First-principles data

Task: estimate the PBE+D3(BJ) result for a neutral Se vacancy (site 2 of 3) in SnSSe (P3m1) (36-atom cell, from the pure elements).
Answer: formation energy E_f 1.4 eV

Task: estimate the MACE-MPA-0 (machine-learned potential) result for a neutral As-site vacancy (V(As)) (next to 3 As, 2 Ta and 3 W) in monoclinic WTaAs4 (No. 8) (36-atom cell, from the pure elements).
Answer: formation energy E_f 2.1 eV

Task: estimate the DFT (LDA) result for a neutral Al-on-Ga antisite in GaAl3O6 (R3) (40-atom cell, from the pure elements) (remark: doubtful: it includes the strain energy of another functional's geometry).
Answer: formation energy E_f -2.9 eV

Q: What does DFT-PBEsol give for a neutral Ga-site vacancy (V(Ga)) in orthorhombic GaIn3PSb3 (No. 25) (32-atom cell, from the pure elements)?
A: The formation energy E_f is 2.0 eV.

Q: What does PET-OMat-S (machine-learned potential) give for a neutral Mo-on-W antisite defect (Mo(W)) in hexagonal MoWN2 (No. 194) (32-atom cell, from the pure elements)?
A: The formation energy E_f is -0.6 eV.

Q: What does PBE+D3(BJ) give for a neutral S-site vacancy (V(S)) (site 3 of 8) in trigonal MoW2NbS8 (No. 156) (36-atom cell, from the pure elements)?
A: The formation energy E_f is 2.9 eV.

Q: What does PBEsol+D3(BJ) give for a neutral Al-site vacancy (V(Al)) (next to 1 Al and 3 S) in orthorhombic Al2SeS (No. 31) (32-atom cell, from the pure elements) (remark: doubtful: it includes the strain energy of another functional's geometry)?
A: The formation energy E_f is 3.1 eV.

Q: What does DFT-PBE give for a neutral Mn-on-Al antisite defect (Mn(Al)) in L21 AlFe2Mn (32-atom cell, from the pure elements)?
A: The formation energy E_f is 1.5 eV.

Q: What does DFT-PBE give for a neutral Cd-site vacancy (V(Cd)) in trigonal ZnCdO2 (No. 156) (36-atom cell, from the pure elements)?
A: The formation energy E_f is 4.5 eV.

Q: What does PET-OMat-S (machine-learned potential) give for a neutral Ta-on-vanadium antisite defect (Ta(V)) in orthorhombic VTaTi2Si4 (No. 25) (32-atom cell, from the pure elements)?
A: The formation energy E_f is 0.1 eV.

Q: What does DFT-r2SCAN give for a neutral N-site vacancy (V(N)) in antiperovskite InLa3N (40-atom cell, from the pure elements)?
A: The formation energy E_f is 4.2 eV.

Task: estimate the DFT (LDA) result for a neutral Al-site vacancy (V(Al)) (10-fold site) in rhombohedral Al4CuPt (No. 166) (24-atom cell, from the pure elements) (remark: doubtful: it includes the strain energy of another functional's geometry).
Answer: formation energy E_f 2.5 eV

Task: estimate the DFT-PBEsol result for a neutral H interstitial in Al2NP (R3m) (28-atom cell, from the pure elements).
Answer: formation energy E_f 0.7 eV

Q: What does MS2 give for a neutral Ge-on-Si antisite defect (Ge(Si)) (site 7 of 7) in monoclinic Si7Ge (No. 8) (32-atom cell, Si-rich) (remark: doubtful: it includes the strain energy of another functional's geometry)?
A: The formation energy E_f is -0.2 eV.

Task: estimate the PET-OMat-S (machine-learned potential) result for a neutral N-site vacancy (v(N)) (3-fold site) in tetragonal V4ScN5 (No. 123) (30-atom cell, from the pure elements).
Answer: formation energy E_f 3.4 eV

Task: estimate the r2SCAN+rVV10 result for a neutral W-site vacancy (V(W)) (next to 6 S) in trigonal W2S3Se (No. 156) (24-atom cell, from the pure elements) (remark: doubtful: it includes the strain energy of another functional's geometry).
Answer: formation energy E_f 6.5 eV

Q: What does PET-MAD-S 1.6 (machine-learned potential) give for a neutral Te-on-Pb antisite defect (Te(Pb)) (site 2 of 4) in monoclinic CdPb4STe4 (No. 8) (30-atom cell, from the pure elements)?
A: The formation energy E_f is 2.1 eV.

Task: estimate the MACE-MPA-0 (machine-learned potential) result for a neutral Nb-site vacancy (V(Nb)) (site 1 of 4) in orthorhombic Nb4AsP3 (No. 25) (32-atom cell, from the pure elements).
Answer: formation energy E_f 3.0 eV

Task: estimate the DFT-PBEsol result for a neutral interstitial H atom (H(i)) in β-lithium nitride (No. 194) (24-atom cell, Li-rich).
Answer: formation energy E_f 1.2 eV

Q: What does PET-OMat-S (machine-learned potential) give for a neutral Ga-site vacancy (V(Ga)) (site 3 of 4) in a sheet of Ga4In2SeS5 (36-atom cell, from the pure elements)?
A: The formation energy E_f is 2.2 eV.

Q: What does MACE-MPA-0 (machine-learned potential) give for a neutral interstitial C atom (C(i)) in R8 silicon (32-atom cell, from the pure elements)?
A: The formation energy E_f is 1.9 eV.

Task: estimate the DFT-PBE result for a neutral Si-on-Ge antisite defect (Si(Ge)) (site 2 of 4) in monoclinic SnSi4CGe4 (No. 8) (30-atom cell, from the pure elements).
Answer: formation energy E_f 0.0 eV

Q: What does PBE+D3(BJ) give for a neutral interstitial H atom (H(i)) in monoclinic ScSb3Se4Te2 (No. 8) (30-atom cell, from the pure elements)?
A: The formation energy E_f is 1.1 eV.

Task: estimate the DFT-PBE result for a neutral Sn-on-Au antisite defect (Sn(Au)) in half-Heusler SnAuY (No. 216) (24-atom cell, from the pure elements).
Answer: formation energy E_f 3.1 eV